Computed values

[LAK on r²SCAN geometries] InGaZnO4 in the amorphous state, O atom (bonded to 1 In and 2 Ga; 3.57 Å from the defect) at interstitial H (charge -1; as a hydroxyl; nearest metals Zn at 2.4 Å, Ga at 2.5 Å, Ga at 2.5 Å, In at 2.7 Å and Zn at 3.2 Å) (remark: such values missed their lab check; a learned potential made the glass; metals trap two of the electrons, and in HSE06 such forms are almost never as stable as charge +1; includes a lasting rearrangement of the glass): C_Q (e²qQ/h) of ¹⁷O = 3.86 MHz